Simulation summary

## FeSc₂ in P-1
DFT-r2SCAN results
shear modulus G: 29 GPa
elastic modulus: 76 GPa

## W₂PrSi₂C in P4/mmm
Meep, on r2SCAN results
wire-grid ER (365 nm): 38.0 dB
TM transmittance of the wire grid at 365 nm: 63 %

## Be₃₁ZnO₃₂ in I-4m2
DFT-r2SCAN results
D_calc: 3.19 g/cm^3
energy above the lowest-energy combination of other phases: 23 meV per atom
cohesive energy Ec: 6.20 eV atom⁻¹

## GaZnPS in Pmm2
HSE06 with spin-orbit coupling where it matters, at 300 K results
m*_DOS,e (HSE06): 0.25 mₑ